Relaxed structures from a DFT study of an N vacancy near the interface of Al2O3 on Al0.25Ga0.75N(0001)

They can include metastable forms and reference structures, such as a clean host or a free molecule. Learned potentials proposed many of the starting structures, and made any amorphous part.

A periodic cell (Al142Ga112H8N149O158, charge +1), relaxed in HSE06:
569
Lattice="11.037 11.47 0 -11.92 11.47 0 -0.3357 -0.4538 23.5157" pbc="T T T"
N -8.433 12.356 0.008
N 3.045 12.356 0.02
N 5.129 14.65 0.048
N 2.525 3.998 0.112
N -0.53 4.791 0.121
N -3.638 5.491 0.073
N 0.798 10.087 0.068
N 2.079 15.469 0.12
N -0.985 16.261 0.113
N -4.083 16.976 0.068
N 0.353 21.565 0.065
N 0.359 1.685 0.212
N 4.703 6.301 0.203
N -4.558 8.585 0.191
N 6.914 8.594 0.192
N -0.086 13.148 0.207
N -3.193 13.861 0.158
N 8.28 13.868 0.16
N 4.264 17.761 0.208
N 1.733 7.078 0.292
N -1.44 7.841 0.329
N -7.535 9.333 0.257
N 3.943 9.331 0.255
N -2.368 10.921 0.331
N 9.111 10.924 0.333
N -5.382 11.609 0.325
N 6.09 11.635 0.325
N 1.285 18.552 0.283
N -1.888 19.318 0.326
N -6.322 14.632 0.611
Al 4.727 12.93 0.732
Ga -9.738 13.648 0.737
Ga 1.74 13.649 0.728
Ga -4.491 15.211 0.713
Ga 6.901 15.187 0.692
Ga -1.008 3.005 0.76
Ga 4.263 4.521 0.789
Ga 1.21 5.255 0.814
Ga -1.913 5.999 0.812
Ga -4.944 6.757 0.783
Ga -8.924 10.618 0.763
Ga 2.561 10.626 0.763
Ga -0.525 11.335 0.812
Al -6.763 12.84 0.766
Ga -1.436 14.469 0.759
Ga 3.871 15.935 0.768
Ga 0.771 16.723 0.802
Ga -2.348 17.479 0.813
Ga -5.386 18.24 0.792
Al 3.039 19.042 0.849
Ga -0.969 22.811 0.815
Al 3.479 7.586 0.857
Ga 0.35 8.352 0.859
Ga -2.814 9.089 0.902
Ga 8.661 9.098 0.903
Al -5.813 9.816 0.875
Al 5.659 9.84 0.867
Al -3.64 12.181 0.895
Al 7.836 12.19 0.887
Ga -0.094 19.824 0.853
N -0.968 2.968 2.712
N -4.961 6.794 2.74
N 6.515 6.795 2.747
N 3.397 7.561 2.745
N -8.94 10.665 2.727
N 2.545 10.667 2.725
N -6.772 12.776 2.722
N 4.723 12.863 2.677
N -9.765 13.637 2.711
N 1.707 13.638 2.704
N -1.407 14.434 2.715
Ga -6.289 14.646 2.735
N -4.462 15.211 2.746
N 6.95 15.194 2.692
N 3.865 15.96 2.728
N 2.949 19.03 2.736
N 4.269 4.528 2.778
N 1.234 5.296 2.768
N -1.872 6.011 2.767
N 0.39 8.303 2.8
N -2.758 9.087 2.82
N 8.717 9.09 2.82
N -5.819 9.88 2.762
N 5.653 9.89 2.753
N -0.535 11.368 2.756
N 10.942 11.37 2.757
N -3.687 12.151 2.774
N 7.794 12.152 2.765
N 0.788 16.771 2.757
N -2.316 17.486 2.77
N -0.057 19.777 2.795
Al 6.054 11.654 3.342
Al 2.996 12.4 3.34
Ga 5.189 14.664 3.322
Ga 2.101 15.446 3.345
Ga 0.357 1.696 3.36
Ga 2.533 3.97 3.378
Ga -0.537 4.745 3.387
Ga -3.653 5.499 3.361
Ga 4.75 6.294 3.384
Al 1.678 7.041 3.381
Ga -1.414 7.803 3.387
Ga -4.527 8.568 3.412
Ga 6.946 8.581 3.411
Ga -7.618 9.363 3.352
Ga 3.862 9.369 3.354
Ga 0.805 10.113 3.402
Ga -2.317 10.883 3.399
Ga 9.155 10.89 3.397
Al -5.414 11.633 3.372
Al -8.495 12.388 3.369
Ga -0.077 13.164 3.36
Ga -3.176 13.932 3.387
Ga 8.286 13.945 3.358
Ga -0.977 16.215 3.384
Ga -4.09 16.985 3.388
Ga 4.305 17.752 3.353
Al 1.233 18.513 3.374
Ga -1.857 19.278 3.387
Ga 0.357 21.582 3.402
N 6.076 11.646 5.243
N 0.313 1.721 5.317
N -2.697 2.476 5.316
N 2.569 3.962 5.323
N -0.542 4.703 5.347
N -3.668 5.545 5.315
N -6.687 6.315 5.311
N 4.802 6.285 5.335
N 1.667 7.028 5.28
N -1.445 7.836 5.338
N -7.641 9.391 5.303
N 3.838 9.375 5.305
N -10.651 10.131 5.348
N 0.823 10.124 5.347
N 9.17 10.836 5.349
N -5.404 11.679 5.267
N -8.503 12.386 5.279
N 2.958 12.363 5.257
N -0.141 13.192 5.318
N -3.166 13.948 5.341
N 5.199 14.683 5.28
N 2.097 15.445 5.298
N -1.001 16.174 5.344
N -4.13 16.997 5.336
N 1.219 18.505 5.274
N -1.892 19.301 5.338
N -4.495 8.57 5.363
N 6.984 8.555 5.361
N -2.31 10.839 5.351
Ga -4.067 3.733 5.919
Ga -1.873 6.023 5.925
Al -4.951 6.807 5.912
Al 6.528 6.806 5.929
Ga -8.052 7.581 5.915
Ga 3.426 7.571 5.927
Ga 0.346 8.324 5.941
Al -2.745 9.084 5.937
Al 8.731 9.084 5.935
Ga -5.855 9.874 5.924
Ga 5.629 9.868 5.918
Al -8.923 10.633 5.935
Al 2.549 10.627 5.928
Ga -3.631 12.145 5.946
Ga 7.841 12.15 5.927
Ga 4.73 12.899 5.902
Ga -6.733 12.958 5.913
Ga 1.65 13.661 5.947
Ga -4.552 15.191 5.939
Ga -7.556 15.928 5.906
Ga 3.875 15.976 5.891
Ga -2.318 17.489 5.933
Ga -0.096 19.796 5.938
Ga -0.093 -0.083 5.966
Ga 2.089 2.188 5.965
Al -0.977 2.956 5.95
Ga 1.231 5.252 5.963
Ga -0.532 11.386 5.967
Al -1.424 14.431 5.959
Ga 0.779 16.722 5.951
N 4.277 4.489 7.843
N -4.945 6.808 7.799
N 6.534 6.81 7.809
N -2.724 9.098 7.832
N 8.752 9.099 7.829
N -8.911 10.609 7.83
N 2.567 10.606 7.827
N 3.828 15.966 7.832
N -0.059 -0.051 7.921
N 2.055 2.226 7.934
N -0.98 2.904 7.861
N -4.042 3.701 7.871
N 1.254 5.225 7.933
N -1.859 6.011 7.865
N -8.046 7.622 7.867
N 3.433 7.62 7.874
N 0.35 8.314 7.888
N -5.893 9.879 7.866
N 5.585 9.877 7.864
N -0.498 11.418 7.924
N -3.632 12.173 7.897
N 7.842 12.176 7.885
N -6.757 12.924 7.86
N 4.718 12.916 7.853
N 1.616 13.698 7.923
N -1.421 14.376 7.865
N -4.487 15.169 7.884
N 0.81 16.696 7.926
N -2.302 17.481 7.869
N -0.093 19.785 7.885
Ga -6.72 6.298 8.415
Ga 4.76 6.301 8.418
Ga -4.516 8.617 8.441
Ga 6.962 8.623 8.445
Ga 5.185 14.706 8.44
Al 0.326 1.688 8.549
Al -2.731 2.45 8.46
Al 2.571 3.968 8.485
Ga -0.572 4.717 8.508
Ga -3.637 5.523 8.468
Ga 1.679 7.053 8.513
Ga -1.42 7.792 8.508
Al -7.622 9.376 8.47
Al 3.857 9.38 8.471
Ga -10.672 10.094 8.536
Ga 0.811 10.094 8.539
Ga -2.279 10.882 8.508
Ga 9.193 10.887 8.502
Ga -5.415 11.66 8.506
Ga 6.059 11.664 8.503
Ga -8.526 12.391 8.514
Ga 2.955 12.392 8.51
Al -0.108 13.158 8.546
Al -3.166 13.916 8.467
Ga -6.291 14.706 8.464
Al 2.132 15.44 8.479
Ga -1.009 16.19 8.509
Ga -4.077 16.999 8.474
Ga 1.239 18.523 8.507
Ga -1.861 19.267 8.506
N -2.702 2.471 10.342
N -6.707 6.278 10.335
N 4.769 6.28 10.334
N -3.139 13.942 10.347
N 2.655 3.98 10.393
N -3.666 5.537 10.416
N -4.538 8.699 10.373
N 6.939 8.7 10.376
N -7.623 9.412 10.363
N 3.855 9.415 10.367
N 9.215 10.884 10.447
N -6.312 14.74 10.388
N 5.163 14.741 10.376
N 2.213 15.45 10.39
N -4.107 17.009 10.418
N 0.303 1.681 10.497
N -0.601 4.699 10.478
N 1.695 7.029 10.484
N -1.415 7.76 10.454
N -10.629 10.044 10.498
N 0.852 10.044 10.504
N -2.26 10.884 10.453
N -5.456 11.675 10.464
N 6.021 11.678 10.464
N -8.549 12.361 10.479
N 2.928 12.362 10.48
N -0.134 13.152 10.495
N -1.04 16.171 10.477
N 1.255 18.499 10.479
N -1.856 19.234 10.451
Ga -4.073 3.717 10.916
Ga 1.235 5.2 10.891
Ga -4.508 15.189 10.918
Ga 0.798 16.671 10.891
Al -1.022 2.933 11.042
Al 4.385 4.564 10.985
Ga -4.973 6.866 10.959
Ga 6.504 6.868 10.96
Ga -7.981 7.596 10.972
Ga 3.496 7.599 10.971
Ga -2.729 9.107 11.002
Ga 8.748 9.109 11.002
Al -5.884 9.906 10.986
Al 5.594 9.911 10.988
Ga -6.793 12.98 11.027
Ga 4.684 12.985 11.027
Al -1.455 14.404 11.04
Al 3.944 16.032 10.987
Ga 2.084 2.229 11.062
Ga 0.341 8.257 11.146
Al -8.925 10.597 11.102
Al 2.555 10.603 11.112
Ga -3.635 12.158 11.058
Ga 7.841 12.16 11.056
Ga 1.647 13.701 11.066
Ga -0.099 19.726 11.143
Ga -1.94 6.011 11.172
Ga -11.98 11.284 11.183
Ga -0.497 11.288 11.187
Ga -2.376 17.486 11.166
H -3.603 12.19 12.598
H 7.881 12.188 12.596
O 1.156 4.991 12.721
O 6.6 7.348 12.724
O -4.873 7.351 12.723
O -6.149 9.904 12.724
O 5.332 9.91 12.727
O -4.573 14.842 12.747
O 6.896 14.84 12.749
O -7.168 16.24 12.741
O 0.725 16.46 12.722
O -7.598 7.478 12.774
O 3.88 7.48 12.772
O -2.402 8.961 12.824
O -7.175 13.489 12.84
O 4.302 13.491 12.847
O 4.296 16.23 12.754
O -2.85 20.427 12.822
O -1.073 2.979 12.869
O -8.892 10.773 12.894
O 2.592 10.792 12.908
O -1.502 14.448 12.865
O 1.877 2.426 12.984
O -2.472 6.115 13.007
O 0.239 7.878 13.048
O -0.237 10.733 12.994
O 1.442 13.897 12.992
O -2.905 17.592 12.996
O -0.198 19.344 13.043
O -0.686 22.19 12.989
Al -3.315 7.65 13.556
Al -6.222 14.856 13.609
Al 5.254 14.853 13.627
Al -3.764 19.116 13.554
Al 0.513 3.561 13.658
Al -6.152 8.294 13.691
Al 5.323 8.297 13.69
Al -3.147 14.319 13.735
Al 0.082 15.03 13.666
Al -2.722 2.853 13.751
Al 4 6.038 13.793
Al 0.838 6.374 13.783
Al -7.321 10.733 13.824
Al 4.166 10.739 13.832
Al 3.558 17.509 13.799
Al 0.407 17.845 13.781
Al -0.896 9.197 13.945
Al -1.345 20.652 13.946
Al -8.59 13.626 13.967
Al 2.892 13.628 13.984
Al -10.337 11.14 14.177
Al 1.144 11.155 14.194
O -0.364 5.367 14.601
O 2.414 6.171 14.645
O 8.256 12.75 14.622
O -3.215 12.756 14.62
O -0.794 16.834 14.598
O 6.971 8.568 14.749
O 1.975 17.639 14.654
Al -2.146 5.709 14.793
O -4.507 8.563 14.752
O -6.353 11.861 14.797
O 5.109 11.87 14.818
O -7.773 15.012 14.808
Al -2.569 17.187 14.772
O -6.368 6.782 14.913
O 5.108 6.78 14.913
O -7.234 9.308 14.863
O 4.245 9.308 14.862
O 3.718 14.991 14.851
O -1.886 7.603 14.992
O -8.798 12.134 14.961
O 2.666 12.155 14.995
O -2.88 15.433 15.032
O -2.301 19.079 14.982
O 0.449 0.794 15.059
O -2.446 3.958 15.054
O 0.751 9.648 15.126
O -1.992 10.195 15.116
O 9.482 10.192 15.116
O 0.005 12.267 15.079
O -5.223 14.382 15.071
O 6.263 14.382 15.082
O 0.312 21.115 15.125
Al -1.746 11.916 15.265
Al 9.731 11.912 15.25
O 0.838 3.353 15.393
Al -4.861 12.558 15.421
Al 6.609 12.556 15.433
O 0.398 14.821 15.404
O -3.952 5.852 15.538
O -4.372 17.345 15.485
Al -3.462 9.54 15.834
Al 8.01 9.545 15.837
Al -4.963 7.241 16.005
Al 6.518 7.242 15.993
Al -4.394 15.626 16.132
Al -3.972 4.138 16.184
Al -0.122 4.744 16.326
Al -7.383 12.203 16.316
Al -0.557 16.212 16.326
Al 2.359 6.349 16.413
O -4.194 11.013 16.397
O 7.278 11.012 16.408
Al 4.078 12.224 16.354
Al 1.917 17.813 16.424
Al 0.536 1.933 16.53
Al -7.448 9.022 16.549
Al 4.03 9.033 16.55
Al -7.563 15.335 16.54
Al 0.104 13.401 16.564
Al 3.915 15.323 16.593
O -8.963 8.096 16.737
O 2.517 8.1 16.734
O -1.163 1.282 16.774
O -1.727 5.694 16.825
Al 0.988 9.11 16.775
O -1.616 12.755 16.788
O -2.172 17.165 16.817
Al 0.551 20.577 16.773
O 0.752 6.129 16.879
Al -1.836 7.474 16.909
O 0.303 17.605 16.881
Al -2.265 18.947 16.894
O -3.492 8.177 16.981
O -5.767 12.8 17.021
O 5.715 12.807 17.033
O -8.112 13.726 17.042
O -3.925 19.64 16.97
O 3.375 13.73 17.142
O -5.982 15.949 17.129
O -6.168 7.947 17.222
O 5.318 7.958 17.215
O 5.493 15.881 17.236
O 3.271 5.099 17.275
O -0.673 8.775 17.307
O -7.53 10.66 17.289
O 3.953 10.661 17.299
O 2.831 16.579 17.294
O -1.107 20.247 17.307
O -0.198 3.407 17.551
O -0.659 14.886 17.555
O -2.98 3.703 17.669
O -3.446 15.185 17.652
Al -1.864 2.382 17.949
Al -4.754 11.749 17.914
Al 6.725 11.759 17.928
Al -2.321 13.864 17.95
O -10.394 12.781 17.972
O 1.057 12.805 18.014
O -9.907 9.808 18.367
O 1.558 9.807 18.364
Al -2.838 16.724 18.546
Al -2.403 5.248 18.56
O 8.052 12.574 18.648
Al -8.803 13.65 18.642
O -3.454 12.588 18.654
Al 2.817 13.706 18.819
O -1.758 7.115 18.868
Al -6.416 7.584 18.943
Al 5.064 7.613 18.936
Al -6.02 16.099 18.911
O -2.194 18.589 18.865
Al -1.206 9.212 18.98
Al -1.649 20.67 18.98
O -5.583 10.711 19.082
O 5.899 10.716 19.091
Al -10.409 11.369 19.114
Al 1.071 11.386 19.108
Al 5.443 16.016 19.055
O 2.098 3.575 19.195
Al 2.93 5.215 19.212
O -2.806 10.026 19.216
O 8.681 10.02 19.225
Al -7.404 10.573 19.198
Al 4.078 10.577 19.213
O -0.644 10.928 19.198
O 1.655 15.063 19.224
Al 2.482 16.689 19.248
O -1.078 22.39 19.188
Al 0.261 3.38 19.34
O 4.655 5.941 19.268
O -7.74 8.734 19.263
O 3.734 8.741 19.266
O -7.12 14.72 19.345
Al -0.173 14.829 19.336
O 4.203 17.392 19.307
O 1.686 6.559 19.356
O 1.238 18.033 19.367
O -0.911 2.056 19.476
O -0.84 4.845 19.499
Al 1.938 8.367 19.526
O -8.524 12.031 19.464
O 2.948 11.996 19.475
O -1.386 13.538 19.483
O 4.336 14.668 19.537
O -1.294 16.309 19.505
Al 1.501 19.834 19.53
O -3.954 5.115 19.579
Al -2.092 11.867 19.563
Al 9.4 11.86 19.569
O -4.417 16.604 19.554
Al -0.188 6.576 19.693
Al -4.381 9.607 19.727
Al 7.102 9.619 19.736
Al -0.63 18.042 19.698
O -4.994 8.017 19.811
O 6.483 8.03 19.814
O 0.113 8.427 19.958
O -0.325 19.901 19.962
O -10.325 11.142 21.019
O 1.137 11.12 21.025
Al -6.723 14.361 21.044
O 3.058 5.027 21.14
O 0.56 3.536 21.216
O -7.499 10.538 21.176
O 3.976 10.528 21.194
O 6.266 13.48 21.23
O 0.088 14.995 21.22
O 2.595 16.508 21.178
O -9.434 8.601 21.347
O 2.041 8.582 21.347
O -2.677 11.999 21.287
O 8.843 11.999 21.294
O -5.288 13.475 21.309
O 2.954 13.671 21.432
Al 4.773 14.328 21.423
O -6.165 16.097 21.444
O 5.343 16.151 21.428
O -2.543 3.764 21.481
Al -3.896 5.04 21.516
O -0.668 6.285 21.46
O -4.258 9.673 21.499
O 7.227 9.678 21.507
Al -8.713 11.862 21.542
O -8.405 13.716 21.458
O -3.028 15.227 21.469
Al -4.361 16.509 21.508
O -1.127 17.752 21.458
O -3.469 6.839 21.609
O 4.814 7.547 21.599
O -6.666 7.56 21.604
O -1.468 9.196 21.625
Al 0.468 9.515 21.631
Al 2.734 11.844 21.552
O -3.926 18.304 21.605
O -1.907 20.665 21.626
Al 0.029 20.994 21.629
Al 2.257 3.56 21.745
Al -0.887 4.464 21.721
Al 1.785 15.024 21.748
Al -1.354 15.927 21.703
Al -4.863 7.987 21.757
Al 6.612 7.996 21.76
Al -3.63 13.502 21.781
Al 7.882 13.51 21.78
Al 4.458 5.806 21.854
Al -7.811 8.929 21.902
Al 3.661 8.92 21.903
Al 4.017 17.282 21.855
Al -1.858 7.456 22.017
Al -2.746 10.392 22.026
Al 8.741 10.396 22.03
Al -2.31 18.926 22.014
H 0.016 1.209 22.709
H -0.426 12.674 22.703
H 1.364 6.652 22.788
H -5.69 11.134 22.817
H 5.782 11.161 22.817
H 0.92 18.121 22.78
